DFT results

MoSi2 (I4/mmm), Al on Mo's site, rich limits set by the pure elements or spontaneous vacancies, ignoring other compounds by PBEsol on r²SCAN geometries (remark: not checked against measurements; may not be converged with the cell's size) -> heat of solution of bulk aluminum at the Mo-rich limit 3.54 eV, heat of solution of bulk aluminum at the Si-rich limit 1.74 eV
substitutional H at the O site in an amorphous Al<sub>2</sub>O<sub>3</sub> stack between Mo(110) electrodes with 6.2 extra O/nm², 1.0 Å from the terminating plane of the electrode at interface 1, local bonding 1 Al + 3 Mo, density per area 8.9×10¹³ cm⁻² by LAK (remark: one site in one model; only its sign was checked against measurements) -> electron barrier shift (positive for an increase in effective work function) -0.04 eV